We ran HSE06 hybrid DFT on Cs2BeAlTiO4(AsO4) [Pc] and found that its ΔHf is -2.43 eV/atom. We ran r2SCAN meta-GGA on Zr6CuAu2(001) [Fmmm] and found that its work function φ is 4.40 eV. We ran r2SCAN+U+rVV10 on ilmenite-type ZnTiO3 [R-3] and found that its shear modulus is 65 GPa and its modulus of elasticity is 177 GPa. We ran r2SCAN meta-GGA on MoOsB4 [Pmma] and found that its mass density is 9.95 g/cm^3, its E_hull (compound itself excluded from the hull) is -40 meV atom⁻¹, its atomisation energy per atom is 6.80 eV/atom and its D(EF) is 0.17 per eV per atom. When IrAs2 [Fdd2] is calculated with HSE06 hybrid DFT, the calculated bandgap is 0.93 eV. Experiment gives IrAs2 (arsenopyrite type, P21/c) an optical gap of 1.0 eV (powder, 298 K, approximate value, diffuse reflectance). When brownmillerite Sr2Fe2O5 [Ima2] is calculated with r2SCAN+U, the mass density is 4.98 g/cm^3. When Ni2In2Ge [P-3m1] is calculated with r2SCAN meta-GGA, the magnetic moment is 0.00 μ_B/atom. When Rb2PtTe2 [Immm] is calculated with the study of doping limits (r2SCAN+rVV10, against HSE06's band edges), the Fermi-level limit for hole doping, measured upward from the top of the valence band is -0.92 eV and the E_CBM − E_pin for n-type doping is -0.11 eV. We ran r2SCAN meta-GGA on the (221) surface of Pd5AgAu3In [C2/m] and found that its work function φ is 4.97 eV. When CaY2O4 [Fd-3m] is calculated with r2SCANh, the volume per atom is 15.7 Å³/atom. We ran DFT (PBEsol) on CuZnP [F-43m] and found that its volume per atom is 14.6 Å³/atom. When Heusler Ru2VGa(331) is calculated with r2SCAN+rVV10, the work function φ is 4.44 eV. We ran r2SCAN meta-GGA on CoTaO4 [I41md] and found that its mass density is 8.22 g/cm^3, its E_hull (compound itself excluded from the hull) is 65 meV atom⁻¹ and its atomisation energy per atom is 6.30 eV/atom. When LaZnSnO [P4/nmm] is calculated with DFT (PBEsol), the ΔHf is -1.64 eV/atom. When BaSrCa5Bi2SiO6 [Cm] is calculated with r2SCAN meta-GGA, the mass density is 4.96 g/cm^3, the E_hull (compound itself excluded from the hull) is 26 meV atom⁻¹ and the atomisation energy per atom is 5.14 eV/atom. When KThIr3Ge3 [P4/nmm] is calculated with r2SCAN+rVV10, the average surface energy γ_avg of the Wulff particle is 0.38 J m⁻², the percentage of total facet area from the dominant form in the equilibrium morphology is 77 %, the Wulff shape flatness is 6.94, the equilibrium crystal shape (ECS) elongation is 1, the equilibrium morphology sphericity is 0.53 and the E_form (5 nm NP) is -0.497 eV/atom.